crystal, space group, system, method, remark, result
TiNH, "F-43m, cubic", -, HSE12, -, calculated band gap 1.60 eV
Sn2Pb3Se2Te3, R3m, -2.4% uniaxial strain along [1-100], MACE-MPA-0 (machine-learned potential), without LO-TO splitting, top optical phonon 153 cm⁻¹
Ba5Sb2OSe, "P4/mmm, tetragonal", -, AM05, -, hole mass (harmonic mean over directions) 0.220 m_e; shear modulus (Hill average) 21.59 GPa; Young's modulus (Hill average) 54.14 GPa; elastic constant C11 72.33 GPa; elastic constant C12 19.61 GPa
ordered Sr0.5Ca0.5Cu, "Amm2, orthorhombic", -, SCAN, -, calculated band gap 0.00 eV